DFT results

Rb2HfBr4I2 (space group C2/m) | r²SCAN | bulk elastic modulus: 10 GPa
Al1 Cu3 (space group P63/mmc) | GGA-PBEsol | bulk elastic modulus: 152 GPa
Au2 Hg1 Si1 Te4 (space group I-42m) | GGA-PBEsol | bulk elastic modulus: 55 GPa
Ca2 Cd1 I6 (space group C2/m) | HSE06+D3(BJ) | bulk elastic modulus: 18 GPa
IrRh7 (space group Fm-3m) | GFN1-xTB (tight binding) | bulk elastic modulus: 197 GPa
Ca2 La1 O6 Ta1 (space group R-3) | MACE-MPA-0 (machine-learned potential) | bulk elastic modulus: 124 GPa
Al1 Co2 Ge2 (space group P-3m1) | GGA-PBEsol | bulk elastic modulus: 157 GPa
Cr2 Ni9 W1 (space group P-3m1) | GGA-PBEsol | bulk elastic modulus: 234 GPa
Au1 C1 Zr2 (space group P63/mmc) | GGA-PBEsol | bulk elastic modulus: 159 GPa
Mg2RhAl3 (space group R-3m) | SevenNet-l3i5 (machine-learned potential) | bulk elastic modulus: 92 GPa
Au1 In2 Pd1 (space group P4/mmm) | vdW-DF3-opt2 | bulk elastic modulus: 100 GPa
Bi1 In1 Rb2 (space group Cmcm) | GGA-PBEsol | bulk elastic modulus: 12 GPa